| crystal | case | theory | isotropic ¹¹B hyperfine coupling a [MHz] | axial ¹¹B hyperfine coupling b (A∥ = a + 2b) [MHz] | quadrupole coupling eQVzz/h of ¹¹B [MHz] | net spin on the atom (in its Voronoi cell) [electrons] |
|---|---|---|---|---|---|---|
| h-boron nitride | O-H pair ($\mathrm{O_{N}}$–$\mathrm{H_{i}}$), at the measured lattice, charge +1, spin 1/2, about Cs symmetry, nucleus: B with 3 N at 1.43 to 1.45 Å, 2.97 Å from the atom with the most spin, mean of 2 alike | PBEsol on HSE06 geometries | -2.92 | -0.94 | 3.39 | 0.011 |